Simulation summary

gaseous GeMe2(SiMe3), name: dimethyl(trimethylsilyl)germanium / ωB97M-V//ωB97X-D3(BJ) (remark: not checked against measurements) / AIE: 5.98 eV
I⁻ + GeF dissociation channel of isolated GeFI⁻ / ωB97M-V//ωB97X-D3(BJ) (remark: not checked against measurements) / D(0 K): 1.25 eV
Al$_{0.67}$Sc$_{0.33}$N with 12.5% cation-site Lu doping in the layered-hexagonal (h-BN-type) phase, layers held planar, zero pressure, one Al$_{26}$Sc$_{16}$Lu$_6$N$_{48}$ SQS / HSE06 on r2SCAN+rVV10 geometries (remark: this method missed its lab check) / theoretical energy band gap (counting any defect levels): 2.3 eV
amorphous In-Ga-Zn-O (In:Ga:Zn = 3:2:1), In atom (neighbours O at 2.10, 2.16, 2.17, 2.19 and 2.22 Å; nearest metal Zn at 2.94 Å; 4.79 Å from the defect) at an O vacancy (charge +1; the missing O was bonded to 3 In and 1 Ga; nearest metals In at 1.6 Å, Ga at 2.0 Å, In at 2.5 Å, In at 2.7 Å and Zn at 3.3 Å) / r2SCAN (remark: not checked against measurements; a learned potential made the glass; it may ionize in a larger cell; this method's Ga and In couplings were 30 to 70% too small in two measured radicals; the isotropic part lacks core polarization; this form is never the stable one in HSE06) / isotropic hyperfine interaction with the indium-115 nucleus: 291 MHz / ¹¹⁵In A-tensor principal value (smallest by absolute value): 290 MHz / principal ¹¹⁵In hyperfine coupling constant of intermediate magnitude: 291 MHz / A$_{max}$(¹¹⁵In) (hyperfine principal value of largest magnitude): 292 MHz
β-trisilicon tetranitride, Sb$_{N}$, lowest-energy configuration for each charge state / HSE06 (remark: not checked against measurements) / change in defect formation energy at -1.5% volumetric strain under hydrostatic deformation, charge state 0: 368 meV / change in defect formation energy at +1.5% volumetric strain under hydrostatic deformation, charge state 0: -373 meV / E$_{form}$(ε$_{biax}$ = -2%) − E$_{form}$(ε$_{biax}$ = 0), (001) plane, q = 0: 709 meV / E$_{form}$(ε$_{biax}$ = +2%) − E$_{form}$(ε$_{biax}$ = 0), (001) plane, q = 0: -761 meV / change in defect formation energy at -1% strain under uniaxial stress along [100] for charge state 0, most favorable orientation: -105 meV / change in defect formation energy at +1% strain under uniaxial stress along [100] for charge state 0, most favorable orientation: -285 meV
gaseous NiBr(NH2)⁻, doublet, anion of: amidobromonickel / ωB97X-D3(BJ) / Ni-Br internuclear distance: 2.311 Å / Ni-N internuclear distance: 1.829 Å / angle between the Ni–Br and Ni–N bonds: 180 degrees
Ni(CO)4 adsorbed on Si-terminated NiSi2(111) / r2SCAN+rVV10//rev-vdW-DF2 (remark: the same calculation in rev-vdW-DF2 missed its lab check) / surface binding energy of the adsorbate, E$_b$ (negative if bound): -0.43 eV / ΔE$_{form}$ (ref. Ni(s), CH$_4$(g), H$_2$O(g), H$_2$(g)): 8.89 eV
Ru(0001), with a quarter layer of O in hcp hollows (2×2), C atom (bonded to 3 H and C) of intact adsorbed MeCHO, coverage 0.99 per nm² / RPBE ΔSCF on r2SCAN+rVV10 geometries (remark: not checked against measurements; the hole is probably overscreened in this small cell) / core-level C 1s binding-energy shift (relative to C bonded to 3 H and C in gaseous MeCHO, after adding the adsorbate-free surface's work function): -0.77 eV